Calculated properties

Within DFT-LDA, SrSbVO5 [P-1] is found to have a hole mass (harmonic mean over directions) of 1.530 m_e.
BeAl2SiN4 [I-42m] was studied in DFT (PBEsol) (remark: doubtful), where its hole mass (harmonic mean over directions) equals 0.714 m_e.
Within r2SCAN meta-GGA, K4Au2PBi [Amm2] (-1% uniaxial deformation along [100]) (remark: doubtful) is found to have a hole mass (harmonic mean over directions) of 1.241 m_e.
Within r2SCAN meta-GGA, Ag2CO3 [P21/m] (+1.5% uniaxial strain along [100], other dimensions held) (remark: doubtful) is found to have a hole mass (harmonic mean over directions) of 1.154 m_e.
Li2CdGeS3Se [Cm] was studied in SCAN+rVV10 (remark: doubtful), where its hole mass (harmonic mean over directions) equals 1.469 m_e.
Within rSCAN, Cs4RbAuO2Se [P4/mmm] (remark: doubtful) is found to have a hole mass (harmonic mean over directions) of 1.793 m_e.
Within DFT (PBEsol), ordered IrBiTe0.25S0.75 [R3] is found to have a hole mass (harmonic mean over directions) of 0.330 m_e and a median energy of the optical transitions of 2.416 eV.
Within rev-vdW-DF2, BaP2O4H4 [Ccce] (+1% uniaxial deformation along [001]) is found to have a hole mass (harmonic mean over directions) of 1.507 m_e, an energy relative to the unstrained cell of 0.102 meV/atom and a uniaxial stress, positive in tension of 0.442 GPa.
ordered AlSe0.75S0.25 [P3m1] was studied in r2SCAN+D3(BJ), where its hole mass (harmonic mean over directions) equals 0.545 m_e.
AuCN [P6mm] was studied in r2SCAN+D3(BJ) (remark: doubtful), where its hole mass (harmonic mean over directions) equals 0.518 m_e.
Within DFT-LDA, C3H7NO2Se [P212121] (remark: doubtful) is found to have a hole mass (harmonic mean over directions) of 6.641 m_e.
Li2SnF6 (lithium tin fluoride) [R3] was studied in r2SCAN meta-GGA (remark: doubtful), where its hole mass (harmonic mean over directions) equals 6.533 m_e.